- Mo substituting for Zr in amorphous Ru50Zr50, site-averaged: PBEsol on r²SCAN geometries (remark: not checked against measurements; a learned potential made the glass; only 1 site gave a value; sites were chosen for an easy hop of the host's atom) vacancy binding energy, Eb, with a neighbouring Zr vacancy (positive if attractive) -0.14 eV, activation barrier for a jump into an adjacent vacant Zr site 0.62 eV